According to r2SCAN+rVV10, orthorhombic NaGeNS [#31] has a volume of 16.3 Å³/atom.